Crystal  Space group  System  Method  Result
monoclinic NaLiNb2Br12  Pc  Br-site S (site 4 of 12), 1/24 substitution  PBE+D3(BJ)  substitution energy 1.88 eV
Cs2AgInCl6 double perovskite  -  neutral Cl monovacancy, 30-atom cell, μ_i = μ_i(pure element)  DFT-PBEsol  E_form 2.39 eV